At the HSE06+rVV10 on r2SCAN+rVV10 geometries level, single Pt atom on freestanding 1T-ZrS₂ monolayer with one S vacancy in the top S layer (where it lands from above, in a periodic sheet of 47 atoms) shows a HOMO level, with the atom-side vacuum level as zero of -7.11 eV and an E_LUMO − E_vac (atom side) of -4.96 eV. At the r2SCAN+rVV10 level, one Li atom on free-standing monolayer 1H-MoS2 with three empty S columns about one ring (where it lands, in a periodic sheet of 75 atoms) shows a HOMO level, with the atom-side vacuum level as zero of -5.44 eV and an E_LUMO − E_vac (atom side) of -5.02 eV. At the r2SCAN+rVV10 level, one Au atom on free-standing pristine monolayer 1H-MoTe2 (where it lands, in a periodic sheet of 63 atoms) shows a HOMO level, with the atom-side vacuum level as zero of -4.78 eV and an E_LUMO − E_vac (atom side) of -4.37 eV. According to r2SCAN+rVV10, 1H-WSe₂ monolayer, free-standing, with one top-side Se point vacancy and one Pt atom (where it lands from above, in a periodic sheet of 80 atoms) has a HOMO level, with the atom-side vacuum level as zero of -5.26 eV and an E_LUMO − E_vac (atom side) of -3.81 eV. According to HSE06+rVV10 on r2SCAN+rVV10 geometries, Ti adatom on free-standing h-BN monolayer containing a four-atom nanopore (one N and its three nearest neighbours) with O in place of its 6 rim atoms (where it lands, in a periodic sheet of 68 atoms) has a HOMO level, with the atom-side vacuum level as zero of -3.12 eV and an E_LUMO − E_vac (atom side) of -1.32 eV. At the HSE06+rVV10 on r2SCAN+rVV10 geometries level, single Ga atom on freestanding 1T-SnS₂ monolayer with one S vacancy in the top S layer (where it lands from above, in a periodic sheet of 47 atoms) shows a HOMO level, with the atom-side vacuum level as zero of -5.75 eV and an E_LUMO − E_vac (atom side) of -5.01 eV. At the r2SCAN+rVV10 level, one Mn atom on free-standing monolayer 1H-WSe2 with one Se vacancy in the upper face (where it lands from above, in a periodic sheet of 80 atoms) shows a HOMO level, with the atom-side vacuum level as zero of -5.08 eV and an E_LUMO − E_vac (atom side) of -3.80 eV. According to r2SCAN+rVV10, one V atom on free-standing pristine monolayer 1H-WSe2 (where it lands, in a periodic sheet of 81 atoms) has a HOMO level, with the atom-side vacuum level as zero of -4.01 eV and an E_LUMO − E_vac (atom side) of -3.36 eV. According to HSE06+rVV10 on r2SCAN+rVV10 geometries, Ir adatom on a free-standing h-BN monolayer with a 21.8° 5-7 grain boundary with B-B bonds (where it lands from above, in a periodic sheet of 96 atoms) (remark: the cell has a second, opposite boundary) has a HOMO level, with the atom-side vacuum level as zero of -5.79 eV and an E_LUMO − E_vac (atom side) of -3.03 eV. According to HSE06+rVV10 on r2SCAN+rVV10 geometries, one Rh atom on free-standing pristine monolayer 1T-HfS2 (where it lands, in a periodic sheet of 48 atoms) has a HOMO level, with the atom-side vacuum level as zero of -6.26 eV and an E_LUMO − E_vac (atom side) of -4.91 eV. At the HSE06+rVV10 on r2SCAN+rVV10 geometries level, one Y atom on free-standing monolayer h-BN with a 21.8° tilt boundary of pentagons and heptagons, with B-B bonds (where it lands from above, in a periodic sheet of 96 atoms) (remark: the cell has a second, opposite boundary) shows a HOMO level, with the atom-side vacuum level as zero of -3.49 eV and an E_LUMO − E_vac (atom side) of -2.07 eV. According to HSE06+rVV10 on r2SCAN+rVV10 geometries, one Al atom on suspended single-layer 1H-MoS₂ with two vertically aligned S vacancies, one per face (where it lands, in a periodic sheet of 79 atoms) has a HOMO level, with the atom-side vacuum level as zero of -6.00 eV and an E_LUMO − E_vac (atom side) of -4.67 eV. At the r2SCAN+rVV10 level, K adatom on free-standing h-BN monolayer containing a four-atom nanopore (one N and its three nearest neighbours) with O in place of its 6 rim atoms (where it lands, in a periodic sheet of 68 atoms) shows a HOMO level, with the atom-side vacuum level as zero of -2.15 eV and an E_LUMO − E_vac (atom side) of -1.73 eV. According to r2SCAN+rVV10, one Rh atom on free-standing monolayer h-BN with an isolated B vacancy, rim-substituted by 3 O atoms (where it lands, in a periodic sheet of 71 atoms) has a HOMO level, with the atom-side vacuum level as zero of -3.94 eV and an E_LUMO − E_vac (atom side) of -2.67 eV. According to r2SCAN+rVV10, one Rh atom on free-standing monolayer 1H-MoS2 with O in place of both S atoms of one column (where it lands, in a periodic sheet of 81 atoms) has a HOMO level, with the atom-side vacuum level as zero of -5.24 eV and an E_LUMO − E_vac (atom side) of -4.59 eV. At the HSE06+rVV10 on r2SCAN+rVV10 geometries level, isolated K atom on a suspended pristine 1H-MoSe₂ monolayer (where it lands, in a periodic sheet of 81 atoms) (remark: the spin state depends on the k-mesh) shows a HOMO level, with the atom-side vacuum level as zero of -3.22 eV and an E_LUMO − E_vac (atom side) of -2.91 eV. According to r2SCAN+rVV10, free-standing monolayer 1H-MoS₂ with a 21.8°, Mo-Mo-bonded 5-7 tilt boundary and one adsorbed Bi atom (where it lands, in a periodic sheet of 120 atoms) (remark: the cell has a second, opposite boundary) has a HOMO level, with the atom-side vacuum level as zero of -5.24 eV and an E_LUMO − E_vac (atom side) of -4.99 eV. At the r2SCAN+rVV10 level, one Ir atom on free-standing pristine monolayer GaSe (where it lands, in a periodic sheet of 64 atoms) shows a HOMO level, with the atom-side vacuum level as zero of -4.64 eV and an E_LUMO − E_vac (atom side) of -3.91 eV. At the HSE06+rVV10 on r2SCAN+rVV10 geometries level, one Rh atom on free-standing monolayer 1H-WS2 with two S vacancies, one in each face and as close as they can be (where it lands, in a periodic sheet of 79 atoms) shows a HOMO level, with the atom-side vacuum level as zero of -5.99 eV and an E_LUMO − E_vac (atom side) of -4.08 eV. At the HSE06+rVV10 on r2SCAN+rVV10 geometries level, isolated Rh atom on a suspended pristine 1H-MoSe₂ monolayer (where it lands, in a periodic sheet of 81 atoms) shows a HOMO level, with the atom-side vacuum level as zero of -5.35 eV and an E_LUMO − E_vac (atom side) of -4.23 eV. At the r2SCAN+rVV10 level, lone Ga atom on a substrate-free pristine GaSe single layer (where it lands, in a periodic sheet of 64 atoms) shows a HOMO level, with the atom-side vacuum level as zero of -3.82 eV and an E_LUMO − E_vac (atom side) of -3.43 eV. According to HSE06+rVV10 on r2SCAN+rVV10 geometries, lone Bi atom on a substrate-free pristine InSe single layer (where it lands, in a periodic sheet of 64 atoms) has a HOMO level, with the atom-side vacuum level as zero of -5.47 eV and an E_LUMO − E_vac (atom side) of -4.09 eV. According to HSE06+rVV10 on r2SCAN+rVV10 geometries, one Ta atom on unsupported monolayer h-BN with a four-atom pore (one N and its three neighbours missing) (where it lands, in a periodic sheet of 68 atoms) has a HOMO level, with the atom-side vacuum level as zero of -6.41 eV and an E_LUMO − E_vac (atom side) of -4.41 eV. At the HSE06+rVV10 on r2SCAN+rVV10 geometries level, one W atom on free-standing single-layer h-BN from which one hexagonal ring of six atoms is removed (where it lands, in a periodic sheet of 66 atoms) shows a HOMO level, with the atom-side vacuum level as zero of -5.40 eV and an E_LUMO − E_vac (atom side) of -3.49 eV. According to r2SCAN+rVV10, isolated In atom on a suspended pristine 1H-WSe₂ monolayer (where it lands, in a periodic sheet of 81 atoms) (remark: the spin state depends on the k-mesh) has a HOMO level, with the atom-side vacuum level as zero of -3.38 eV and an E_LUMO − E_vac (atom side) of -3.29 eV. According to r2SCAN+rVV10, Zr adatom on free-standing 1H-phase MoS₂ monolayer with three missing S columns about a single ring (where it lands, in a periodic sheet of 75 atoms) has a HOMO level, with the atom-side vacuum level as zero of -5.40 eV and an E_LUMO − E_vac (atom side) of -4.88 eV. At the r2SCAN+rVV10 level, 1H-MoSe₂ monolayer, free-standing, with one top-side Se point vacancy and one Ga atom (where it lands from above, in a periodic sheet of 80 atoms) shows a HOMO level, with the atom-side vacuum level as zero of -5.46 eV and an E_LUMO − E_vac (atom side) of -4.57 eV. According to r2SCAN+rVV10, lone titanium adatom on suspended monolayer 1H-WSe₂ with one oxygen dopant replacing an Se atom of the upper face (where it lands from above, in a periodic sheet of 81 atoms) has a HOMO level, with the atom-side vacuum level as zero of -4.14 eV and an E_LUMO − E_vac (atom side) of -3.61 eV. According to r2SCAN+rVV10, one Mo atom on suspended single-layer 1H-MoTe₂ with two vertically aligned Te vacancies, one per face (where it lands, in a periodic sheet of 61 atoms) has a HOMO level, with the atom-side vacuum level as zero of -4.74 eV and an E_LUMO − E_vac (atom side) of -4.09 eV. According to r2SCAN+rVV10, isolated Ti atom on a suspended pristine 1H-WS₂ monolayer (where it lands, in a periodic sheet of 81 atoms) has a HOMO level, with the atom-side vacuum level as zero of -3.85 eV and an E_LUMO − E_vac (atom side) of -3.51 eV. At the r2SCAN+rVV10 level, Na adatom on free-standing single-layer hexagonal BN with an SW defect (where it lands from above, in a periodic sheet of 72 atoms) (remark: the atom heals the defect) shows a HOMO level, with the atom-side vacuum level as zero of -3.10 eV and an E_LUMO − E_vac (atom side) of -1.89 eV. At the HSE06+rVV10 on r2SCAN+rVV10 geometries level, one Mo atom on free-standing monolayer 1H-WSe2 with two neighbouring Se vacancies in the upper face (where it lands from above, in a periodic sheet of 79 atoms) shows a HOMO level, with the atom-side vacuum level as zero of -5.07 eV and an E_LUMO − E_vac (atom side) of -3.89 eV.